crystal & symmetry & case & method & remark & result \\
\hline
Y2MnRh2 & Immm & - & r²SCAN & - & D(E) averaged from about 0.4 eV below to about 0.4 eV above EF 0.605 states/eV per atom; DOS spin polarization near EF -14.92 %; largest local magnetic moment (spin contribution) 4.024 μ_B \\
GdAl2 & Fd-3m & - & r²SCAN & - & D(E) averaged from about 0.4 eV below to about 0.4 eV above EF 0.419 states/eV per atom; DOS spin polarization near EF -10.04 %; largest local magnetic moment (spin contribution) 6.992 μ_B \\
Sc6Ru4FeCo & Pmma & periodic 2/2 multilayer & r²SCAN & - & D(E) averaged from about 0.4 eV below to about 0.4 eV above EF 0.663 states/eV per atom; DOS spin polarization near EF -29.23 %; largest local magnetic moment (spin contribution) 2.690 μ_B \\
TaFe2Ni2Zn & P-4m2 & 2 + 2 superlattice & GGA-PBEsol & - & D(E) averaged from about 0.4 eV below to about 0.4 eV above EF 0.993 states/eV per atom; DOS spin polarization near EF -17.60 %; largest local magnetic moment (spin contribution) 1.020 μ_B; E_MCA (positive: easy axis, negative: easy plane) 0.028 meV atom⁻¹; E_MCA/V (easy axis positive) 0.376 MJ/m³; orbital magnetic moment μL of the most magnetic species 0.050 μ_B \\
HfTiPd6 & P4/mmm & periodic 1/1 multilayer & r2SCAN+SOC & - & D(E) averaged from about 0.4 eV below to about 0.4 eV above EF 0.668 states/eV per atom \\
L12 TaCo3 & Pm-3m & - & GGA-PBEsol & - & D(E) averaged from about 0.4 eV below to about 0.4 eV above EF 1.085 states/eV per atom \\
W2RuAg & P4/mmm & - & HSEsol & - & D(E) averaged from about 0.4 eV below to about 0.4 eV above EF 0.432 states/eV per atom \\
Fe4Al3Si & P4/mmm & - & GGA-PBEsol & - & D(E) averaged from about 0.4 eV below to about 0.4 eV above EF 1.024 states/eV per atom; DOS spin polarization near EF -39.21 %; largest local magnetic moment (spin contribution) 0.662 μ_B; E_MCA (positive: easy axis, negative: easy plane) -0.011 meV atom⁻¹; E_MCA/V (easy axis positive) -0.158 MJ/m³; orbital magnetic moment μL of the most magnetic species 0.025 μ_B \\
LaCo & P6_3/mmc & - & HSE & - & D(E) averaged from about 0.4 eV below to about 0.4 eV above EF 0.473 states/eV per atom; DOS spin polarization near EF 11.00 %; largest local magnetic moment (spin contribution) 1.433 μ_B \\
Mg2PdCu3 & R-3m & - & LDA & - & D(E) averaged from about 0.4 eV below to about 0.4 eV above EF 0.330 states/eV per atom \\
SrCaAu2Bi2 & P3m1 & periodic 1/1 multilayer & optB86b-vdW & - & D(E) averaged from about 0.4 eV below to about 0.4 eV above EF 0.185 states/eV per atom \\
MoNi3 & P63/mmc & - & LDA & - & D(E) averaged from about 0.4 eV below to about 0.4 eV above EF 1.089 states/eV per atom \\
C11b Cr2Al & - & - & r²SCAN & - & D(E) averaged from about 0.4 eV below to about 0.4 eV above EF 0.710 states/eV per atom; G_VRH 114.8 GPa; second-order elastic constant C11 376.2 GPa; second-order elastic constant C12 123.0 GPa; second-order elastic constant C13 126.7 GPa; second-order elastic constant C33 303.4 GPa \\
LaNbVSi2C & P4/mmm & periodic 2/2 multilayer & GGA-PBEsol & - & D(E) averaged from about 0.4 eV below to about 0.4 eV above EF 0.597 states/eV per atom \\
AgAuF4 (silver tetrafluoroaurate) & Pmmn & periodic 2/2 multilayer & r2SCAN+D3(BJ) & - & D(E) averaged from about 0.4 eV below to about 0.4 eV above EF 0.429 states/eV per atom \\
TiNi2SiGe & I4mm & periodic 1/1 multilayer & HSE & - & D(E) averaged from about 0.4 eV below to about 0.4 eV above EF 0.491 states/eV per atom \\
IrFe2Co2Ni & P2 & periodic 1/1 multilayer & TASK & - & D(E) averaged from about 0.4 eV below to about 0.4 eV above EF 0.767 states/eV per atom; DOS spin polarization near EF -58.71 %; largest local magnetic moment (spin contribution) 3.030 μ_B \\
LaYMgGa & P4mm & - & GGA-PBEsol & - & D(E) averaged from about 0.4 eV below to about 0.4 eV above EF 0.810 states/eV per atom \\
InGaAl2Sb2As2 & P2 & periodic 1/1 multilayer & GGA-PBEsol & - & D(E) averaged from about 0.4 eV below to about 0.4 eV above EF 0.362 states/eV per atom \\
Zr2PtCo3Ge4 & P-4m2 & - & GGA-PBEsol & - & D(E) averaged from about 0.4 eV below to about 0.4 eV above EF 0.557 states/eV per atom \\
Y2SnGe & C2/m & 4 + 4 superlattice & GGA-PBEsol & - & D(E) averaged from about 0.4 eV below to about 0.4 eV above EF 0.532 states/eV per atom \\
SmOBr (samarium oxybromide) & P4/nmm & - & rev-vdW-DF2+SOC & doubtful: the average over energy may be far from the value at the Fermi level itself, and can even change the other way & D(E) averaged from about 0.4 eV below to about 0.4 eV above EF 1.963 states/eV per atom \\
ScWFe & Imma & - & v2-sregTM & - & D(E) averaged from about 0.4 eV below to about 0.4 eV above EF 0.752 states/eV per atom; DOS spin polarization near EF -4.42 %; largest local magnetic moment (spin contribution) 0.960 μ_B \\
OsRuN4 & Pmn2_1 & periodic 2/2 multilayer & LAK & - & D(E) averaged from about 0.4 eV below to about 0.4 eV above EF 0.387 states/eV per atom \\